Simulation summary

TiNi<sub>2</sub>Pt<sub>2</sub> (C2/m)
functional: HSE06 hybrid DFT
formation energy: -0.5 eV per atom

Sn3Te (P4/mmm)
functional: DFT (PBEsol)
resistivity from phonons at 300 K (in the basal plane): 19.07 μΩ cm
resistivity from phonons at 300 K (along c): 15.23 μΩ cm
electron-phonon coupling constant λ: 0.677
electrons' mean free path at 300 K: 8.256 nm

Cu<sub>2</sub>InAlSeS<sub>3</sub> (P1)
functional: PET-MAD-S 1.6 (machine-learned potential)
shear modulus (Hill average): 26.69 GPa
Young's modulus (Hill average): 71.14 GPa
highest zone-centre vibration of the computed cell: 412.5 cm⁻¹
energy of mixing from Cu2InAlS4 and Cu2InAlSe4 in the I-4 structure: 3.681 meV/atom
Poisson's ratio (Hill average): 0.333
longitudinal speed of sound in a polycrystal: 4.870 km/s

FeIr<sub>3</sub> (R-3m)
functional: TM
density of states within about 0.4 eV of the Fermi level: 1.091 states/eV per atom
spin polarisation near the Fermi level: 27.96 %
largest spin moment on one atom: 2.857 μB

SrCaWMoO8 (I-4)
functional: DFT (PBEsol)
lowest optical phonon at the zone centre (negative if imaginary): 80.76 cm⁻¹
mean electronic relative permittivity: 3.838
long-wavelength refractive index (mean over directions): 1.959
birefringence (extraordinary less ordinary index): 0.013

Li<sub>2</sub>ThGeS<sub>4</sub> (P2/m)
functional: PET-MAD-S 1.6 (machine-learned potential)
bulk modulus: 45 GPa

CaSc<sub>2</sub>O<sub>4</sub> (calcium scandate) (P2<sub>1</sub>/m)
functional: DFT (PBEsol)
elastic Debye temperature: 477.4 K

Ti<sub>2</sub>SO<sub>2</sub> (C2)
functional: DFT (PBEsol)
density of states within about 0.4 eV of the Fermi level: 0.440 states/eV per atom
shear modulus (Hill average): 67.41 GPa
Young's modulus (Hill average): 172.1 GPa
highest zone-centre vibration of the computed cell: 568.3 cm⁻¹
Poisson's ratio (Hill average): 0.276
longitudinal speed of sound in a polycrystal: 7.170 km/s

VIrSb (F-43m), at 2.5 GPa
functional: HSE06 hybrid DFT
remark: doubtful: the cells may be in different spin or electronic states, so their differences needn't come from the stated change; without LO-TO splitting
highest zone-center phonon frequency: 208 cm⁻¹

CoSi<sub>2</sub>N<sub>2</sub>S<sub>2</sub> (C2/m), at 2 GPa
functional: rev-vdW-DF2
calculated band gap: 0.3 eV

Sc2Pt2Ni2ZnIn (P-4m2)
functional: DFT (PBEsol)
formation energy: -0.7 eV per atom

NaCu<sub>2</sub>Ag<sub>3</sub>Cl<sub>6</sub> (C2)
functional: GFN1-xTB (tight binding)
shear modulus (Hill average): 4.88 GPa
Young's modulus (Hill average): 14.02 GPa
highest zone-centre vibration of the computed cell: 251.4 cm⁻¹
Poisson's ratio (Hill average): 0.437
longitudinal speed of sound in a polycrystal: 3.354 km/s
transverse speed of sound in a polycrystal: 1.122 km/s

ZrV2 (I4/mmm)
functional: r²SCAN+SOC
density of states within about 0.2 eV of the Fermi level: 1.176 states/eV per atom
mean Fermi velocity: 2.688 10⁵ m/s

In2Ga4PAs5 (Pmm2), -3.6% uniaxial strain along [001]
functional: HSE06 hybrid DFT
calculated band gap: 1.0 eV

RbCrS2 (R3m), +1% biaxial strain in the (10-10) plane
functional: MS-PBEl
largest spin moment on one atom: 3.062 μB
energy relative to the unstrained cell: 1.433 meV/atom
mean in-plane stress, positive in tension: 1.128 GPa

TaB<sub>2</sub>F<sub>8</sub> (C2/m)
functional: mBEEF
remark: doubtful: a missing or small moment may come from starting with too little spin, or none
calculated band gap: 0.0 eV

As<sub>4</sub>Se<sub>3</sub>Te<sub>3</sub> (Cm), -2% biaxial strain in the (100) plane
functional: r²SCAN+D3(BJ)
lowest optical phonon at the zone centre (negative if imaginary): 37.56 cm⁻¹

Rb<sub>2</sub>SrOsO<sub>6</sub> (Fm-3m)
functional: DFT (PBEsol)
remark: doubtful
hole mass (harmonic mean over directions): 2.817 m_e

K<sub>2</sub>LiSb (R3m)
functional: optB88-vdW
formation energy: -0.6 eV per atom

SnTe<sub>2</sub> (tin ditelluride) (Pnnm)
functional: optB88-vdW
volume: 37 Å³ per atom

W<sub>3</sub>V (P4/mmm)
functional: DFT-LDA
remark: without LO-TO splitting
highest zone-center phonon frequency: 297 cm⁻¹

TiSiC<sub>2</sub> (P6<sub>3</sub>mc)
functional: MS-PBEl
volume: 12 Å³ per atom

anti-CdI2-type dititanium oxide
functional: OFR2
volume: 12 Å³ per atom

FrGaO<sub>2</sub> (I-42d), -3.6% biaxial strain in the (001) plane, other dimensions held
functional: HSE06 hybrid DFT
calculated band gap: 5.0 eV

LiPbAs (P4/nmm)
functional: PET-OMAD-S+D3(BJ) (machine-learned potential)
volume: 20 Å³ per atom

Pd<sub>9</sub>AlIn<sub>2</sub> (Immm), +0.8% biaxial strain in the (001) plane
functional: PET-MAD-S 1.6 (machine-learned potential)
volume: 16 Å³ per atom

LuTeF (R-3m)
functional: DFT (PBEsol)
formation energy: -2.4 eV per atom

CaMg<sub>2</sub>H<sub>6</sub> (P4/mmm), +0.8% biaxial strain in the (110) plane
functional: DFT-LDA
volume: 11 Å³ per atom

K<sub>3</sub>NaN<sub>4</sub>Cl<sub>2</sub> (Cm)
functional: PET-MAD-S 1.6 (machine-learned potential)
lowest optical phonon at the zone centre (negative if imaginary): 74.35 cm⁻¹

Rb<sub>2</sub>MgThSe<sub>4</sub> (P2/m)
functional: r2SCAN meta-GGA
volume: 31 Å³ per atom

CaMg<sub>5</sub>As<sub>4</sub> (P-3m1)
functional: MS1
mean electron effective mass: 0.36 electron masses

InAlP<sub>2</sub> (Pmm2)
functional: DFT (PBEsol)
bulk modulus: 76 GPa